Q: What does PBE+D3(BJ) give for monoclinic Bi1 Cd1 Cl1 O2 in P21/m?
A: The average interlayer distance d is 5.985 Å.

Q: What does r²SCAN+D3(BJ) give for monoclinic S8 Sn3 Zr1 in C2/m?
A: The average interlayer distance d is 5.933 Å.

Q: What does PBE+D3(BJ) give for monoclinic S1 Sb2 Se1 Te1 in P21/m?
A: The average interlayer distance d is 9.704 Å.

Q: What does PBE+D3(BJ) give for monoclinic ordered In0.5Ga0.5Se in Pm?
A: The average interlayer distance d is 8.128 Å.

Task: estimate the PBE+D3(BJ) result for SnPtS3Se in Pm.
Answer: average interlayer distance d 5.353 Å

Task: estimate the PBE+D3(BJ) result for monoclinic ordered Hf0.5Ti0.5AsBr in Pm.
Answer: average interlayer distance d 6.135 Å

Task: estimate the PBE+D3(BJ) result for monoclinic Nb1 S2 Sc1 Se2 in C2/m.
Answer: average interlayer distance d 6.041 Å

Q: What does PBE+D3(BJ) give for monoclinic Hf1 S8 Ta1 Zr2 in P2?
A: The average interlayer distance d is 5.743 Å.

Q: What does PBE+D3(BJ) give for monoclinic Pt1 S1 Te3 Ti1 in Pm?
A: The average interlayer distance d is 5.933 Å.

Task: estimate the PBE+D3(BJ) result for monoclinic Pt1 S1 Se1 in P21/m.
Answer: average interlayer distance d 4.744 Å

Q: What does PBE+D3(BJ) give for TaSnS2Se2 in Pm?
A: The average interlayer distance d is 5.808 Å.

Q: What does PBE+D3(BJ) give for As2S3 in P21/c?
A: The average interlayer distance d is 4.678 Å.

Q: What does r²SCAN+D3(BJ) give for monoclinic Ga5 In1 Te6 in Cm?
A: The average interlayer distance d is 7.676 Å.

Task: estimate the rev-vdW-DF2 result for monoclinic Fe6 S1 Se5 in Pm.
Answer: average interlayer distance d 5.396 Å

Q: What does r²SCAN+D3(BJ) give for monoclinic Pt2 S2 Se4 Sn1 in C2?
A: The average interlayer distance d is 5.876 Å.

Task: estimate the PBE+D3(BJ) result for monoclinic Nb1 S2 Se2 W1 in Cm.
Answer: average interlayer distance d 6.059 Å

Q: What does PBE+D3(BJ) give for monoclinic Hf1 Se3 Sn1 Te1 in Cm?
A: The average interlayer distance d is 6.219 Å.

Task: estimate the PBE+D3(BJ) result for MoReSe4 in C2/m.
Answer: average interlayer distance d 6.380 Å

Q: What does PBE+D3(BJ) give for Bi2Sb2SeTe5 in Cm?
A: The average interlayer distance d is 9.961 Å.

Q: What does rVV10 give for monoclinic C2 Co1 N2 S2 in C2/m?
A: The average interlayer distance d is 5.703 Å.

Q: What does rVV10 give for monoclinic Ga1 In1 N1 Sb1 in Cm?
A: The average interlayer distance d is 8.747 Å.

Task: estimate the PBE+D3(BJ) result for monoclinic As2 I2 Mo1 Ta1 in Cm.
Answer: average interlayer distance d 6.351 Å

Task: estimate the PBE+D3(BJ) result for monoclinic ordered W0.5Mo0.5STe in Pm.
Answer: average interlayer distance d 6.386 Å

Task: estimate the r²SCAN+D3(BJ) result for monoclinic Br4 Nb2 S3 Se1 in Cm.
Answer: average interlayer distance d 6.473 Å